DFT results

alpha-Al2O3 (R-3c), La on Al's site next to La on Al's site, charge -1, spin 1/2, about C1 symmetry, nucleus: Al with 6 O at 1.80 to 2.06 Å, 3.39 Å from the atom with the most spin | HSE06 (remark: the isotropic part lacks core polarization) | isotropic ²⁷Al hyperfine coupling a 35.8 MHz | axial ²⁷Al hyperfine coupling b (A∥ = a + 2b) 1.26 MHz
aluminum nitride (AlN), Sc_Al–Ti_Al center, charge -1, spin 1, about Cs symmetry, nucleus: Al with 4 N at 1.86 to 1.90 Å, 2.92 Å from the atom with the most spin, mean of 2 alike | PBEsol on HSE06 geometries (remark: the isotropic part lacks core polarization) | isotropic ²⁷Al hyperfine coupling a 7.89 MHz | axial ²⁷Al hyperfine coupling b (A∥ = a + 2b) 0.44 MHz